Ge3As2P (No. 12) by TASK -> calculated band gap 1.14 eV
Ag2Cu3Al, slab cut parallel to the (001) plane, approximately 13 Å thick, indexed in the unit cell of the ordered structure by HSE -> calculated band gap 0.00 eV
NbNiAl2 (No. 123) by HSE -> calculated band gap 0.00 eV
Hf4GaSnN2 (P-6m2), (11-20) surface, 8.0 Å film by WC -> calculated band gap 0.00 eV